Computed values

r²SCAN predicts that FeNiRhPd (space group Pmmm, No. 47) has a formation energy from the elements of -0.11 eV per atom.
r2SCAN+rVV10 gives Rb2TlGaBr4 (space group P2/m, No. 10) a formation energy from the elements of -1.32 eV per atom.
r²SCAN gives Sr2N2Cl (space group C2/c, No. 15) a formation energy from the elements of -1.38 eV per atom.
r2SCAN+rVV10 predicts that CsHg2S2Br (space group Pmmn) has a formation energy from the elements of -0.77 eV per atom.
r²SCAN gives Ca2NiSn3 (space group Fmmm, No. 69) a formation energy from the elements of -0.47 eV per atom.
r2SCAN+rVV10 predicts that C32H30Ag2N4O8 (space group P-1, No. 2) has a formation energy from the elements of -0.24 eV per atom.
r²SCAN predicts that Sr5Cr2N6 (space group C2/c, No. 15) has a formation energy from the elements of -0.97 eV per atom.
r²SCAN predicts that NbCuSi (space group I4/mmm, No. 139) has a formation energy from the elements of -0.51 eV per atom.
r²SCAN gives Co3Ni (space group Imm2, No. 44) a formation energy from the elements of 0.01 eV per atom.
r2SCAN+rVV10 predicts that C8H5F6NO4S2 (space group Fdd2, No. 43) has a formation energy from the elements of -0.75 eV per atom.
r²SCAN gives Mg4PdPt2Au (space group R-3m) a formation energy from the elements of -0.78 eV per atom.
r2SCAN+rVV10 predicts that Ba3SrBi6Se13 (space group P2_1/m, No. 11) has a formation energy from the elements of -1.16 eV per atom.
r²SCAN gives FeNiPt2 (space group Pmmm, No. 47) a formation energy from the elements of -0.27 eV per atom.
r2SCAN+rVV10 predicts that phosphoric acid (space group P2_1/c, No. 14) has a formation energy from the elements of -1.64 eV per atom. As measured, H3PO4 (P21/c) has a formation enthalpy of -1279 kJ/mol (single crystal, 298.15 K, relative to white phosphorus).
r2SCAN+rVV10 predicts that LiGaSnSe4 (space group I-4) has a formation energy from the elements of -0.76 eV per atom.
r²SCAN predicts that Ce5Si3 (space group P6_3/mcm, No. 193) has a formation energy from the elements of -0.60 eV per atom.
r²SCAN gives LiVTeO6 (space group P-31c, No. 163) a formation energy from the elements of -1.76 eV per atom.
r2SCAN+rVV10 predicts that CuIn2Se3S (space group P1, No. 1) has a formation energy from the elements of -0.51 eV per atom.
r2SCAN+rVV10 predicts that C19H14N2O2 (space group P-1, No. 2) has a formation energy from the elements of -0.06 eV per atom.
r2SCAN+U+rVV10 predicts that Cs2CrCl2F4 (space group I4/mmm, No. 139) has a formation energy from the elements of -2.57 eV per atom.
r²SCAN gives double perovskite La2MgIrO6 a formation energy from the elements of -2.77 eV per atom.
r²SCAN gives MgZrWO6 (space group P4_2nm, No. 102) a formation energy from the elements of -2.94 eV per atom.
r²SCAN predicts that LaRhPt2Ga4 (space group R-3m, No. 166) has a formation energy from the elements of -0.81 eV per atom.
r²SCAN predicts that CrFeNi2 (space group I4/mmm, No. 139) has a formation energy from the elements of 0.00 eV per atom.